Simulation summary

| Formula | System | Method | Remark | Result |
|---|---|---|---|---|
| (100) LiF | ligand transfer F* + SiCl(CH3)3 → Cl* + SiF(CH3)3, which hands Cl to a top Li atom (originally bonded to 5 F), 1.18 nm² slab cell | HSE06-D3(BJ)//r2SCAN+rVV10 | r2SCAN+rVV10 missed its lab check on barriers | E_a from the adsorbed state 1.35 eV; TS energy relative to separated reactants 0.76 eV; reverse activation energy from the adsorbed products 0.59 eV |
| hydroxylated monoclinic HfO2(-111), with 2.3 terminal OH and 2.3 bridging OH per nm² | reaction O-GaMe2* + H2O → O-GaMe(OH)* + CH4 (co-reactant's ligand exchange; following O-H* + GaMe3 → O-GaMe2* + CH4; the grafted Ga is bonded to one O and one OH of the surface), 1.31 nm² cell | r2SCAN+rVV10 | this method missed its lab check on barriers; a higher saddle may lie on the way; the barrier may be largely the molecule's release from another site | activation energy E_a measured from the adsorbed state 1.22 eV; E_TS relative to the separated reactants -0.21 eV; reverse activation energy relative to the adsorbed products 1.84 eV |
| β-Si3N4(0001) with 6.0 NH2 and 6.0 NH per nm² | reaction N-H* + HfI4 → N-HfI3* + HI (first ligand exchange), 1.50 nm² cell | HSE06-D3(BJ)//r2SCAN+rVV10 | r2SCAN+rVV10 missed its lab check on barriers; a lower path may exist | E_a from the adsorbed state 0.47 eV |
| α-quartz SiO2(10-10) with 7.6 vicinal silanols per nm² | reaction O-H* + SiH3(NiPr2) → O-SiH3* + HNiPr2 (first ligand exchange), 1.31 nm² cell | r2SCAN+rVV10 | this method missed its lab check on barriers | E_a from an intermediate 0.11 eV; transition state energy with respect to the isolated reactants -0.67 eV; reverse activation energy from the adsorbed products 0.33 eV; E_a,overall incl. desorption (largest energy increase from any state to a later one) 0.35 eV |